Simulation summary

## W(110)-(2×1)-O, 0.5 ML O in threefold hollow sites, recoil ejection of WO from the surface, outward-normal kick to the whole WO group incl. shared ligands, 10 W-W and 2 O-W bonds to the surface, W 1.20 Å below the highest atom, 1.13 nm² cell, 0 K, single trajectory at 10.74 eV recoil
r2SCAN molecular dynamics results
angle of its flight from the normal (as the W comes clear): 28 degrees
kinetic energy of its lateral motion (as the W comes clear): 0.11 eV
kinetic energy of the slab (as the W comes clear): 0.47 eV
largest displacement in the slab (as the W comes clear): 0.39 Å

## hydroxylated monoclinic HfO2(001), with 7.6 bridging OH per nm², then modified (OH replaced by F: 0.9 per nm²), recoil ejection of HfF from the surface, collective outward surface-normal recoil of 17.99 eV on HfF with its co-shared ligands, 5 Hf-O and 1 F-Hf substrate bonds, Hf 1.75 Å below the highest atom, 1.06 nm² cell, 0 K, one trajectory
r2SCAN molecular dynamics results
remark: may be off, as the trajectory didn't conserve energy well
angle of its flight from the normal (as the HfFO(OH) comes clear): 12 degrees
kinetic energy of its lateral motion (as the HfFO(OH) comes clear): 0.05 eV
kinetic energy of its rotation and vibration (as the HfFO(OH) comes clear): 0.87 eV
kinetic energy of the slab (as the HfFO(OH) comes clear): 2.82 eV
largest displacement in the slab (as the HfFO(OH) comes clear): 2.81 Å